Computed values

- La2AsSe (I4_1/amd), Sb-on-As substitution (Sb_As), substituted fraction x = 1/8: HSE06 energy of substitution 0.88 eV
- Zr2S3 (C2/m), (010) surface, film thickness 10.7 Å: PBEsol vacuum work function 4.19 eV